DFT results

## amorphous In-Ga-Zn-O (In:Ga:Zn = 3:1:2), O atom (of a hydroxyl; neighbours Ga at 1.83 Å (which has 4 O), In at 2.19 Å (6 O); H at 0.973 Å; 0.97 Å from the defect) at interstitial H (charge -1; as a hydroxyl; nearest metals Ga at 2.3 Å, In at 2.6 Å, In at 2.8 Å, In at 2.8 Å and Ga at 3.0 Å)
r²SCAN ΔSCF results
remark: a learned potential made the glass; it may ionize in a larger cell; metals trap two of the electrons, and in HSE06 such forms are almost never as stable as charge +1; without the cell's charged background, about 0.2 eV higher per unit of positive charge
O 1s core-level shift (CLS) from the mean O binding energy in the pristine film: 1.52 eV

## amorphous Ga2O3, O atom (neighbours Ga at 1.81 Å (which has 4 O), Ga at 1.87 Å (5 O), Ga at 2.03 Å (6 O); 3.82 Å from the defect) at interstitial H (charge -1; as H on metal; nearest metals Ga at 1.6 Å, Ga at 1.8 Å, Ga at 2.8 Å, Ga at 2.8 Å and Ga at 3.0 Å)
r²SCAN ΔSCF results
remark: not checked against measurements; a learned potential made the glass; usually not the lowest form at this charge; includes a lasting rearrangement of the glass; without the cell's charged background, about 0.2 eV higher per unit of positive charge
O 1s core-level shift (CLS) from the mean O binding energy in the pristine film: 0.24 eV